[r2SCAN+rVV10] orthorhombic BPH4 (space group #38), (010)-oriented surface: specific surface energy = 0.11 J m⁻²
[r2SCAN meta-GGA] cubic antiperovskite Mg3PN, (310)-oriented surface: specific surface energy = 1.34 J m⁻²
[r2SCAN+rVV10] tetragonal Cd6InSb4I3 (space group #119), (001)-oriented surface: specific surface energy = 0.31 J m⁻²
[DFT (PBEsol)] tetragonal Zr2Rh2GeTe (space group #115), (201)-oriented surface (remark: may be polar): specific surface energy = 1.78 J m⁻²
[r2SCAN meta-GGA] LiZr3TaN6 (space group Ia-3), (211) surface: specific surface energy = 1.13 J m⁻²
[r2SCAN meta-GGA] monoclinic Ca7LaPt2 (space group #12), (110)-oriented surface: specific surface energy = 0.45 J m⁻²
[r2SCAN+rVV10] orthorhombic CoGeTe (space group #61), (001)-oriented surface, no spin: specific surface energy = 1.01 J m⁻²
[r2SCAN+rVV10] rhombohedral SnONH (space group #160), (01-15)-oriented surface (remark: may be polar): specific surface energy = 1.15 J m⁻²
[r2SCAN meta-GGA] chalcopyrite ZnGeSb2 (space group I-42d), (102) surface: specific surface energy = 0.61 J m⁻²
[r2SCAN+rVV10] InTe3 (space group Im-3m), (100) surface: specific surface energy = 0.32 J m⁻²
[r2SCAN meta-GGA] BeTe (space group P63mc), (11-21) surface (remark: may be polar): specific surface energy = 0.58 J m⁻²
[r2SCAN meta-GGA] tetragonal SrNi2P2 (space group #139), (001)-oriented surface, no spin: specific surface energy = 0.92 J m⁻²